{"compound": "InGaZnO4 in the amorphous phase", "system": "Zn atom (bonded to 4 O; 3.39 Å from the defect) at interstitial H (charge +1; as a hydroxyl; nearest metals Ga at 2.4 Å, Zn at 2.6 Å, Ga at 2.6 Å, Ga at 3.1 Å and Zn at 3.1 Å)", "method": "HSE06 on r²SCAN geometries", "remark": "such values missed their lab check; a learned potential made the glass; the sign means little, as η is near 1", "C_Q(⁶⁷Zn) [MHz]": -36.5}